DFT results

We ran r2SCAN+rVV10 on an isolated slab of 6 cation layers cleaved from bulk rutile TiO2 (P42/mnm) along the (100) plane (clean surface) (remark: not checked against measurements) and found that its mean cation–O bond length for 2-coordinate O at the surface is 1.84 Å, its mean QTAIM charge of surface O with 2 nearest-neighbour cations is -1.06 e, its mean cation–O bond length for 3-coordinate O at the surface is 1.99 Å and its mean QTAIM charge of surface O with 3 nearest-neighbour cations is -1.20 e.

When an unsupported 2-cation-layer Hf0.5Zr0.5O2 (001) slab cleaved from the monoclinic P21/c phase (alternating Hf and Zr planes, in-plane lattice parameters relaxed, as-cut areas used, clean surfaces) is calculated with r2SCAN+rVV10 (remark: not checked against measurements; the film left that phase as it relaxed, and what it became depends on the search), the mean cation–O bond length for 2-coordinate O at the surface is 1.95 Å, the mean QTAIM charge of surface O with 2 nearest-neighbour cations is -1.22 e, the mean cation–O bond length for 4-coordinate O at the surface is 2.22 Å and the mean QTAIM charge of surface O with 4 nearest-neighbour cations is -1.38 e.

When a freestanding ZrO2 membrane with (001) faces and 3 cation layers, derived from the polar oIII polymorph (Pca2_1) (c-axis polarization, 1×2 surface periodicity, positive face gaining and negative face losing 1 O²⁻ per 53 Å²) is calculated with r2SCAN+rVV10 (remark: not checked against measurements; it may have no barrier to the lower form; only metastable), the mean M–(μ_2-O) bond distance on the face with negative bound charge is 2.01 Å, the mean Bader charge on O atoms coordinated to 2 cations on the negatively poled surface is -1.22 e, the mean M–(μ_3-O) bond distance on the face with negative bound charge is 2.19 Å, the mean Bader charge on O atoms coordinated to 3 cations on the negatively poled surface is -1.33 e, the mean M–(μ_4-O) bond distance on the face with negative bound charge is 2.20 Å and the mean Bader charge on O atoms coordinated to 4 cations on the negatively poled surface is -1.37 e.

We ran r2SCAN+rVV10 on an unsupported 6-cation-layer HfO2 (001) slab cleaved from the monoclinic P21/c phase (adsorbate-free (1 × 2) surface unit cell) (remark: not checked against measurements) and found that its mean cation–O bond length for 2-coordinate O at the surface is 1.97 Å, its mean QTAIM charge of surface O with 2 nearest-neighbour cations is -1.23 e, its mean cation–O bond length for 3-coordinate O at the surface is 2.10 Å, its mean QTAIM charge of surface O with 3 nearest-neighbour cations is -1.32 e, its mean cation–O bond length for 4-coordinate O at the surface is 2.23 Å and its mean QTAIM charge of surface O with 4 nearest-neighbour cations is -1.38 e.

When a β-Ga2O3(010) slab in vacuum (5 cation layers, bulk space group C2/m) (orientation given in the axes of a 12.2 × 3.0 × 5.8 Å cell, both faces clean) is calculated with r2SCAN+rVV10 (remark: not checked against measurements; it may have no barrier to the lower form; only metastable), the average M–O_2c bond length at the higher-vacuum-level surface is 1.78 Å, the mean Bader charge on O atoms coordinated to 2 cations on the higher-vacuum-level face is -1.22 e, the average M–O_3c bond length at the higher-vacuum-level surface is 1.92 Å and the mean Bader charge on O atoms coordinated to 3 cations on the higher-vacuum-level face is -1.28 e.

We ran r2SCAN+rVV10 on a (001) slab in vacuum with 6 cation layers cleaved from bulk θ-Al2O3 (space group C2/m) (indexed on a 11.8 × 2.9 × 5.6 Å cell, 2×1 cell, with 1 × (O added as a peroxide) on each face per 34 Å² cell) (remark: not checked against measurements) and found that its mean cation–O bond length for 2-coordinate O at the surface is 1.79 Å, its mean QTAIM charge of surface O with 2 nearest-neighbour cations is -1.61 e, its mean cation–O bond length for 3-coordinate O at the surface is 1.86 Å, its mean QTAIM charge of surface O with 3 nearest-neighbour cations is -1.65 e, its mean cation–O bond length for 4-coordinate O at the surface is 1.91 Å and its mean QTAIM charge of surface O with 4 nearest-neighbour cations is -1.68 e.

When an isolated slab of 3 cation layers cleaved from bulk rutile SnO2 (P42/mnm) along the (110) plane (clean surface) is calculated with r2SCAN+rVV10 (remark: not checked against measurements), the mean cation–O bond length for 2-coordinate O at the surface is 1.98 Å, the mean QTAIM charge of surface O with 2 nearest-neighbour cations is -1.21 e, the mean cation–O bond length for 3-coordinate O at the surface is 2.06 Å and the mean QTAIM charge of surface O with 3 nearest-neighbour cations is -1.26 e.

When a free-standing fluorite-type CeO2 (Fm-3m) nanosheet with (100) faces and 8 cation layers (clean surface) is calculated with r2SCAN+rVV10 (remark: not checked against measurements), the mean cation–O bond length for 2-coordinate O at the surface is 2.17 Å, the mean QTAIM charge of surface O with 2 nearest-neighbour cations is -1.12 e, the mean cation–O bond length for 4-coordinate O at the surface is 2.37 Å and the mean QTAIM charge of surface O with 4 nearest-neighbour cations is -1.22 e.

We ran r2SCAN+rVV10 on an unsupported orthorhombic GeO2(001) film (α-PbO2 type, Pbcn, 4 cation layers) (orientation given in the axes of a 4.3 × 5.3 × 4.8 Å cell, both faces clean) (remark: not checked against measurements; it may have no barrier to the lower form; only metastable) and found that its mean cation–O bond length for 2-coordinate O at the surface is 1.82 Å and its mean QTAIM charge of surface O with 2 nearest-neighbour cations is -1.23 e.